CuBeAlO3 (#156) by r2SCAN -> shear modulus 106 GPa, Young's modulus 270 GPa
BaSnO2S (#123) by r2SCAN+rVV10 -> shear modulus 69 GPa, Young's modulus 171 GPa
Sn7Te3S10Cl8 (P1) by r2SCAN+rVV10 -> shear modulus 8 GPa, Young's modulus 22 GPa
MoOF2 (#63) by r2SCAN+U+rVV10 -> shear modulus 45 GPa, Young's modulus 112 GPa
MgTi3N4 (#166) by r2SCAN -> shear modulus 183 GPa, Young's modulus 443 GPa
rock-salt scandium monoantimonide (#225) by r2SCAN -> shear modulus 41 GPa, Young's modulus 103 GPa
In4Bi3 (#220) by r2SCAN+rVV10 -> shear modulus 14 GPa, Young's modulus 37 GPa
ScWMoB6 (#55) by r2SCAN -> shear modulus 177 GPa, Young's modulus 434 GPa
Na2Nd2TbTe2Se3 (#160) by r2SCAN -> shear modulus 25 GPa, Young's modulus 63 GPa
In4Te2S (#58) by r2SCAN+rVV10 -> shear modulus 16 GPa, Young's modulus 40 GPa
η-carbide-type Ti3Cu3O by r2SCAN -> shear modulus 82 GPa, Young's modulus 212 GPa
CuGaGe2P4 (#111) by r2SCAN+rVV10 -> shear modulus 59 GPa, Young's modulus 146 GPa